{"formula": "(001)-oriented monoclinic HfO2 on amorphous SiO2", "case": "Hf atom (bonded to 5 O at 2.04 to 2.17 Å and 1 Si at 2.79 Å; 2.1 Å from the defect's centre; 1.2 Å into the monoclinic HfO2 from the interface) at an O vacancy (charge 0; 0.5 Å into the monoclinic HfO2 from the interface) in a stack", "xc": "r2SCAN ΔSCF on HSE06 geometries", "remark": "atoms' shifts narrowly missed their lab check; one small model of the interface; the frozen core made Hf's shifts 21% too large in test molecules", "Hf 4f XPS chemical shift from the mean line inside the monoclinic HfO2 layer of the defect-free stack [eV]": 0.08}
{"formula": "amorphous Al2O3 with an amorphous HfO2 overlayer", "case": "Hf atom (bonded to 6 O at 1.92 to 2.23 Å; 3.0 Å from the defect's centre; 5.9 Å into the amorphous HfO2 from the interface) at interstitial H (charge +1; 4.7 Å into the amorphous HfO2 from the interface) in a stack", "xc": "PBEsol ΔSCF on HSE06 geometries", "remark": "atoms' shifts narrowly missed their lab check; one small model of the interface; the frozen core made Hf's shifts 21% too large in test molecules", "Hf 4f CLS vs. mean BE inside defect-free a-HfO2 [eV]": -0.15, "initial-state part of ΔE_B(Hf 4f) w.r.t. the mean E_B of interior sites in amorphous HfO2 with the defect absent [eV]": -0.23, "core-hole screening part of the hafnium 4f XPS peak shift from the mean position inside the defect-free amorphous HfO2 layer [eV]": 0.08}
{"formula": "monoclinic HfO2", "sg": "P21/c", "case": "Se on O's site, charge 0, on the O site with 3 Hf at 2.04 to 2.14 Å, atom: Hf with 6 O at 2.03 to 2.26 Å and 1 Se at 2.65 Å, 2.6 Å from the defect", "xc": "r2SCAN ΔSCF", "remark": "such values missed their lab check, which had only other elements; the frozen core may make Hf's shifts 10 to 20% too large", "E_B(Hf 4f) − E_B(Hf 4f, perfect crystal) [eV]": -0.08, "initial-state term of ΔE_B(Hf 4f) (defective minus perfect crystal) [eV]": 0.13, "final-state contribution to the Hf 4f core-level shift relative to the perfect crystal [eV]": -0.21}
{"formula": "ordered Hf0.5Zr0.5O2", "sg": "Pc", "case": "N_O-Si_Hf, polar orthorhombic phase, Hf and Zr in alternate (001) planes, charge -1, on the O site with 2 Hf at 2.12 to 2.24 Å and 2 Zr at 2.15 to 2.26 Å, atom: Hf with 6 O at 2.03 to 2.29 Å and 1 N at 2.23 Å, 2.2 Å from the defect", "xc": "HSE06 ΔSCF on r2SCAN geometries", "remark": "such values missed their lab check, which had only other elements; the frozen core may make Hf's shifts 10 to 20% too large", "E_B(Hf 4f) − E_B(Hf 4f, perfect crystal) [eV]": -0.49}